First-principles data

Calculations on a shorted capacitor of wurtzite Ga0.67Sc0.33N (0001) between Hf-ended HfN(111) electrodes (8 cation planes thick, ordered alloy with zigzag chains of the rarer cation, rock-salt HfN strained to fit the film, single domain, at the interface that the polarization points away from) with r2SCAN+rVV10 (remark: not checked against measurements; an interface reacted) yield an areal density of contacts from the film's N to the electrode's Hf of 31.7 per nm², a shortest length of contacts from the film's N to the electrode's Hf of 2.11 Å, a mean length of contacts from the film's N to the electrode's Hf of 2.16 Å, an areal density of contacts from the film's Ga to the electrode's Hf of 7.0 per nm², a shortest length of contacts from the film's Ga to the electrode's Hf of 3.06 Å and a mean length of contacts from the film's Ga to the electrode's Hf of 3.09 Å.